Computed values

crystal  space group  case  theory  remark  result
monoclinic Mg2Cd3ZnS6  No. 10  -  DFT (r2SCAN)  -  shortest Cd–neighbor distance in the first coordination shell 2.595 angstrom; longest Cd–neighbour distance in the first coordination sphere 2.731 angstrom
monoclinic H2CdF4  No. 12  -  DFT-PBEsol  -  shortest Cd–neighbor distance in the first coordination shell 2.335 angstrom; longest Cd–neighbour distance in the first coordination sphere 2.337 angstrom
CuAg3Cd2Ge2S2Te6  P1  at 8 GPa  hybrid DFT (HSE06)  doubtful: two programs disagree under PBEsol  shortest Cd–neighbor distance in the first coordination shell 2.620 angstrom